Crystal  Case  Method  Remark  Core-level Zn 2p binding-energy shift (relative to its element's mean in the defect-free film) [eV]
a-InGaZnO₄ at a low density of 5.24 g/cm³  Zn atom (neighbours O at 1.94, 2.06 and 2.17 Å; H at 1.61 Å; nearest metal Zn at 2.89 Å; 1.61 Å from the defect) at an O vacancy holding two H (charge 0; as two H on metals; the missing O was bonded to 2 Ga and 2 Zn; nearest metals Ga at 1.8 Å, Zn at 2.1 Å, Ga at 2.7 Å, Zn at 2.7 Å and Zn at 3.6 Å)  LAK ΔSCF on r²SCAN geometries  not checked against measurements; a learned potential made the glass; includes a lasting rearrangement of the glass  -0.27